Pt2Bi3 in P63/mmc | r²SCAN | ΔEf: -0.2 eV atom⁻¹
ordered Sc0.5Al0.5N in Pna21 | r²SCAN | ΔEf: -1.7 eV atom⁻¹
VMo5 in Cmmm | LDA | ΔEf: -0.1 eV atom⁻¹
ReC4O4Cl in P21/c | r²SCAN+rVV10 | ΔEf: -0.8 eV atom⁻¹
ordered Sn0.5Ge0.25Si0.25 in I-42d | r²SCAN+rVV10 | ΔEf: 0.1 eV atom⁻¹
KCu2VSe4 in Ama2 | r²SCANh | ΔEf: -0.9 eV atom⁻¹
AgPb4O4Cl in P4/n | r²SCAN+rVV10 | ΔEf: -1.2 eV atom⁻¹
Mn16O31S in Fmm2 | r²SCAN+U | ΔEf: -1.7 eV atom⁻¹
Pb7In16HfO40 in Fmm2 | r²SCAN | ΔEf: -1.6 eV atom⁻¹
FeNiSb4 in P2/m | r²SCAN | ΔEf: -0.1 eV atom⁻¹
LaY35Mo6O72 in P1 | r²SCAN | ΔEf: -3.6 eV atom⁻¹
high cristobalite (silicon dioxide) | r²SCAN | ΔEf: -3.0 eV atom⁻¹ [expt.: formation enthalpy = -905.5 kJ/mol, or -3.128 eV/atom (high cristobalite, 298 K)]
rubidium tetrathiomolybdate in Pnma | r²SCAN | ΔEf: -1.1 eV atom⁻¹
BaRh2Bi2 in P21/m | r²SCAN+rVV10 | ΔEf: -0.5 eV atom⁻¹
211 MAX phase Ta2AlC, spin-restricted | r²SCAN | ΔEf: -0.6 eV atom⁻¹
Fe4O5 in Cmcm | r²SCAN+U | ΔEf: -1.5 eV atom⁻¹